{"compound": "SrPd5Te2", "space_group": "Immm", "method": "DFT (r2SCAN)", "Pd 4d PDOS per atom integrated over occupied states": 9.4, "DOS-weighted average of E − E_F over occupied Pd 4d states [eV]": -2.67, "Te 5s PDOS per atom integrated over occupied states": 1.7, "DOS-weighted average of E − E_F over occupied Te 5s states [eV]": -12.68, "Te 5p PDOS per atom integrated over occupied states": 4.3, "DOS-weighted average of E − E_F over occupied Te 5p states [eV]": -4.59}